DFT results

Q: What does ωB97M-V/SMD//B3LYP-D4 give for the second transition state in the aqueous oxidation of the Si-Si bond of SiF3-SiH3 (a cluster model of silicon) by H2O2 with NH3 (3 further explicit waters, etchant at 1 mol/L, its parts already together, multistep oxidation; at this point: H transfer)?
A: The Si–Si(leaving group) Wiberg bond index is 0.88, the IAO atomic charge at the Si centre is 1.65 e and the leaving-silicon IAO charge is 0.29 e.

Q: What does ωB97M-V/SMD//B3LYP-D4 give for the second transition state in the aqueous oxidation of the Si-Si bond of SiH(OH)-SiH2 in the ring SiH(OH)(SiH2)5 (a cluster model of amorphous silicon) by H2O2 (3 further explicit waters, etchant at 1 mol/L, multistep oxidation; at this point: Si-O forms, Si-Si breaks, O-O breaks and 2 H transfers)?
A: The Si–Si(leaving group) Wiberg bond index is 0.71, the IAO atomic charge at the Si centre is 0.85 e and the leaving-silicon IAO charge is 0.14 e.

Task: estimate the ωB97M-V/SMD//B3LYP-D4 result for the first transition state in the aqueous oxidation of the Si-Si bond of SiH-Si at a corner of a ten-atom cage cut from silicon and capped with H, as on a (111) face (a cluster model of silicon) by peracetic acid with HF (3 further explicit waters, etchant at 1 mol/L, its parts already together, multistep oxidation; at this point: Si-O forms and H transfer).
Answer: Si–Si(leaving group) Wiberg bond index 0.96, IAO atomic charge at the Si centre 0.33 e, leaving-silicon IAO charge 0.20 e and Wiberg bond index of the forming Si–O bond 0.29

Task: estimate the ωB97M-V/SMD//B3LYP-D4 result for the second transition state in the aqueous cleavage of the Si-Si bond of SiHF2-SiH3 (a cluster model of silicon) by OH⁻ with N(CH3)4⁺ (3 further explicit waters, etchant at 1 mol/L, its parts already together, associative path; at this point: Si-Si breaks and H transfer).
Answer: Si–Si(leaving group) Wiberg bond index 0.19, IAO atomic charge at the Si centre 1.73 e and leaving-silicon IAO charge -0.28 e

Task: estimate the ωB97M-V/SMD//B3LYP-D4 result for the first intermediate in the aqueous oxidation of the Si-Si bond of Si(OH)3-SiH2BH3⁻ (a cluster model of boron-doped silicon) by peracetic acid (3 further explicit waters, etchant at 1 mol/L, multistep oxidation; at this point: adduct).
Answer: Si–Si(leaving group) Wiberg bond index 0.84, IAO atomic charge at the Si centre 1.46 e and leaving-silicon IAO charge 0.27 e

Q: What does ωB97M-V/SMD//B3LYP-D4 give for the second transition structure in the aqueous cleavage of the silicon-silicon bond of Si(OH)3-Si(SiH3)3 (a cluster model of silicon) by HF (3 further explicit waters, etchant at 1 mol/L, associative path; at this point: Si-Si breaks)?
A: The Si–Si(leaving group) Wiberg bond index is 0.26, the IAO atomic charge at the Si centre is 1.90 e and the leaving-silicon IAO charge is -0.55 e.

Q: What does ωB97M-V/SMD//B3LYP-D4 give for the first transition state in the aqueous cleavage of the Si-Si bond of Si(OH)F-Si on an edge of a ten-atom cage cut from silicon and capped with H, as on a (100) face (a cluster model of silicon) by OH⁻ with N(CH3)4⁺ (3 further explicit waters, etchant at 1 mol/L, its parts already together, associative path; at this point: Si-O forms and 2 H transfers)?
A: The Si–Si(leaving group) Wiberg bond index is 0.90, the IAO atomic charge at the Si centre is 1.18 e, the leaving-silicon IAO charge is -0.01 e and the Wiberg bond index of the forming Si–O bond is 0.13.

Task: estimate the ωB97M-V/SMD//B3LYP-D4 result for the intermediate of ClO⁻-mediated oxidation of the Si–Si bond of Si(SiH3)3–SiH3, a cluster model of silicon, in water (3 further explicit waters, etchant at 1 mol/L, multistep oxidation; at this point: with the bond whole).
Answer: Si–Si(leaving group) Wiberg bond index 0.95, IAO atomic charge at the Si centre -0.20 e and leaving-silicon IAO charge 0.52 e